Simulation summary

According to GGA-PBEsol, LaB12Pb (P4/mmm, no. 123) (+2% isotropic strain within the (001) plane) has a unit-cell parameter a of 4.243 Å, a unit-cell edge length c of 8.315 Å, a calculated density of 5.277 g/cm³, a mean nearest-neighbour (NN) spacing of 1.898 Å, a shortest bond length from La to its first coordination sphere of 3.080 Å and a largest La–ligand distance in the first coordination shell of 3.113 Å.
According to GW (G0W0@LDA), wurtzite AlAs (+3% isotropic strain within the (0001) plane) has a calculated lowest direct bandgap of 1.579 eV. Measurements on unstrained AlAs (zinc blende, F-43m) find a smallest direct gap of 3.03 eV (300 K).
At the PBE+D3(BJ) level, TaMoS4 (P-6m2, no. 187) (+3.6% biaxial strain parallel to (0001), zero out-of-plane strain) shows a mean nearest-neighbour (NN) spacing of 2.462 Å, a shortest bond length from Ta to its first coordination sphere of 2.478 Å and a largest Ta–ligand distance in the first coordination shell of 2.478 Å.
At the r²SCAN level, Mo2CSi (R-3m, no. 166) shows a DOS near EF (about ±0.2 eV) of 0.695 states/eV per atom and an average Fermi velocity of 4.197 10⁵ m/s.